Compound  Symmetry  System  Functional  Remark  Result  measured
Li3AlAs2Mo2O14  P-1  -  AM05  -  calculated minimum vertical band gap 2.681 eV  -
RbMn3F12  No. 87  -  PBE+U  -  cell volume per atom 12.5 Å³/atom  -
Ta5NbRu6  No. 12  -  PET-OMAD-S (machine-learned potential)  without LO-TO splitting  maximum zone-center phonon frequency (no LO-TO splitting) 208 cm⁻¹  -
Co4Al3Fe  No. 123  P4/mmm order with 33% unlike pairs  EAM (force field)  -  cell volume per atom 12.6 Å³/atom  -
PbVCSn  No. 25  -  revPBE  -  density of states within about 0.2 eV of the Fermi energy 0.618 states/eV per atom; mean magnitude of the group velocity on the Fermi surface 2.780 10⁵ m/s  -
Zn2STe  No. 115  -1% biaxial strain in the (001) plane  GW (G0W0 from PBE)  -  calculated band-gap energy 1.55 eV  unstrained ZnS0.5Te0.5 (alloy): band gap = 2.36 eV
Ni4BC  No. 97  -  DFT-PBEsol  -  cell volume per atom 8.4 Å³/atom  -
HgZn7Te8  No. 6  -  DFT-PBEsol  -  ΔHf -0.36 eV/atom  -